Calculations on C16H28Cl2N4NiO8 (P-1) with r²SCAN + SOC yield a valence-band spin splitting of 0.00 meV, a spin-splitting parameter α of the valence band of 0.00 eV Å, a conduction-band spin splitting of 0.00 meV and a conduction-band spin-splitting coefficient α of 0.00 eV Å.
Calculations on Ca4BiNTe (Cmcm) with r²SCAN + SOC yield a valence-band spin splitting of 0.00 meV, a spin-splitting parameter α of the valence band of 0.00 eV Å, a conduction-band spin splitting of 0.00 meV and a conduction-band spin-splitting coefficient α of 0.00 eV Å.
With r²SCAN + SOC, we obtain for β-Al2TiO5 (Cmcm) a valence-band spin splitting of 0.00 meV, a spin-splitting parameter α of the valence band of 0.00 eV Å, a conduction-band spin splitting of 0.00 meV and a conduction-band spin-splitting coefficient α of 0.00 eV Å.
With r²SCAN + SOC, we obtain for LuSeF (#62) a valence-band spin splitting of 0.00 meV, a spin-splitting parameter α of the valence band of 0.00 eV Å, a conduction-band spin splitting of 0.00 meV and a conduction-band spin-splitting coefficient α of 0.00 eV Å.
With r²SCAN + SOC, we obtain for C19H11BrN2O3 (#2) a valence-band spin splitting of 0.00 meV, a spin-splitting parameter α of the valence band of 0.00 eV Å, a conduction-band spin splitting of 0.00 meV and a conduction-band spin-splitting coefficient α of 0.00 eV Å.
With r²SCAN + SOC, we obtain for K2Cd2TeSe2 (#12) a valence-band spin splitting of 0.00 meV, a spin-splitting parameter α of the valence band of 0.00 eV Å, a conduction-band spin splitting of 0.00 meV and a conduction-band spin-splitting coefficient α of 0.00 eV Å.
With r²SCAN + SOC, we obtain for Ba3TiTa4O15 (#7) a valence-band spin splitting of 0.00 meV, a conduction-band spin splitting of 18 meV and a conduction-band spin-splitting coefficient α of 0.25 eV Å.
With r²SCAN + SOC, we obtain for Cs3SnTe3 (#15) a valence-band spin splitting of 0.00 meV, a spin-splitting parameter α of the valence band of 0.00 eV Å, a conduction-band spin splitting of 0.00 meV and a conduction-band spin-splitting coefficient α of 0.00 eV Å.
With r²SCAN + SOC, we obtain for RbCuCl4 (#14) a valence-band spin splitting of 0.00 meV, a spin-splitting parameter α of the valence band of 0.00 eV Å, a conduction-band spin splitting of 0.00 meV and a conduction-band spin-splitting coefficient α of 0.00 eV Å.
Calculations on ZrAuAl (#216) with r²SCAN + SOC yield a valence-band spin splitting of 13 meV, a spin-splitting parameter α of the valence band of 0.46 eV Å, a conduction-band spin splitting of 0.00 meV and a conduction-band spin-splitting coefficient α of 0.05 eV Å.
With r²SCAN + SOC, we obtain for SrCa2As2 (#164) a valence-band spin splitting of 0.00 meV, a spin-splitting parameter α of the valence band of 0.00 eV Å, a conduction-band spin splitting of 0.00 meV and a conduction-band spin-splitting coefficient α of 0.00 eV Å.
Calculations on ST12 Ge with r²SCAN + SOC yield a valence-band spin splitting of 15 meV and a conduction-band spin splitting of 2 meV.
With r²SCAN + SOC, we obtain for CsPaWO6 (Imma) a valence-band spin splitting of 0.00 meV, a spin-splitting parameter α of the valence band of 0.00 eV Å, a conduction-band spin splitting of 0.00 meV and a conduction-band spin-splitting coefficient α of 0.00 eV Å.
Calculations on YP3O9 (#11) with r²SCAN + SOC yield a valence-band spin splitting of 0.00 meV, a spin-splitting parameter α of the valence band of 0.00 eV Å, a conduction-band spin splitting of 0.00 meV and a conduction-band spin-splitting coefficient α of 0.00 eV Å.
With r²SCAN + SOC, we obtain for TcBr2 (#12) a valence-band spin splitting of 0.00 meV, a spin-splitting parameter α of the valence band of 0.00 eV Å, a conduction-band spin splitting of 0.00 meV and a conduction-band spin-splitting coefficient α of 0.00 eV Å.
Calculations on Rb6MgO4 (P63mc) with r²SCAN + SOC yield a valence-band spin splitting of 0.00 meV and a conduction-band spin splitting of 0.00 meV.